cubic Sn4AsP3 (Pm-3m) / PET-OMAD-S (machine-learned potential) / polycrystalline transverse sound velocity 2.542 km/s / ΘD (elastic) 303.0 K
monoclinic SnZrS4 (C2/m), ultrathin sheet, 1 layer / PBE+D3(BJ) / energy of cleavage 0.35 J/m2
ZnO, (10-10) face, 11.2 Å film / LDA / theoretical smallest valence-to-conduction band gap at the same k-point 0.908 eV; vs expt.: bulk ZnO (wurtzite, P63mc): band gap 3.37 eV (bulk)
Zn2HfSnO6 (R3), neutral O vacancy (3-fold site), 40-atom cell / PBEsol / average outward breathing displacement of the defect's nearest neighbours -0.244 angstrom / maximum host-atom displacement 1.064 angstrom
Hf3Ge2 (P4/mbm), (100) surface, 3.5 Å film / PBEsol / nearest-neighbor distance averaged over all atoms 2.734 angstrom / film thickness measured between the outermost atomic centers 2.058 angstrom / minimum distance between any two atoms 2.618 angstrom
Al2AsBi (P3m1), neutral As interstitial, 36-atom cell, from the pure elements / MACE-MPA-0 (machine-learned potential) / defect formation enthalpy ΔHf 1.24 eV
GaP, neutral P-on-Ga antisite defect, 32-atom cell / PBEsol / average outward breathing displacement of the defect's nearest neighbours 0.045 angstrom / maximum host-atom displacement 0.045 angstrom
monoclinic IrRuNa4O6 (C2) / PBE / volume 11.6 Å³ per atom
orthorhombic W2Mo2ZrHf (Imm2) / SevenNet-0 (machine-learned potential) / volume 18.5 Å³ per atom
triclinic MgCaGe4O10 (P1) / revPBE+D3(BJ) (remark: doubtful: it includes the strain energy of another functional's geometry) / formation energy from the elements -2.01 eV/atom
trigonal SiC (P3m1), N substitutional on C (site 4 of 5), 5% N / r2SCAN (remark: doubtful) / net spin magnetization integrated over the cell 0.126 Bohr magnetons / largest on-site spin moment 0.006 Bohr magnetons
rhombohedral Si2CGe (R3m), neutral Si vacancy defect (4-fold site), 28-atom cell / LDA / density of states within about 0.4 eV of the Fermi energy 0.156 states/eV per atom